DFT-r2SCAN run on Al₂BiPTe₄ (space group No. 10) finished: avg. NN distance at the P site (6 neighbors) = 3.068 Å
DFT-r2SCAN run on scandium(III) phosphate (space group No. 13) finished: avg. NN distance at the P site (6 neighbors) = 1.732 Å